Calculated properties

Al2Cu2S3O (No. 6) by LDA+U (remark: doubtful: it includes the strain energy of another functional's geometry) -> alloy formation enthalpy from the R-3m parent compounds CuAlO2 and CuAlS2 68.15 meV per atom
BiSrK (No. 216) by PET-OMat-S (machine-learned potential) -> volume per atom 46.0 Å^3/atom
GeS2 (No. 140) by PBEsol -> calculated bandgap energy 0.00 eV; vs measured: GeS2 (phase not stated): band gap = 3.4 eV
ordered CoSn1.5Si0.5 (No. 224) by PBEsol -> incompressibility 115 GPa